Calculated properties

[mBEEF] CuAuC8N6 (Cm) (remark: doubtful: it includes the strain energy of another functional's geometry): energy of mixing ΔE_mix (reference states: CuC₄N₃ and AuC₄N₃, both in space group Ima2) = 34.49 meV/atom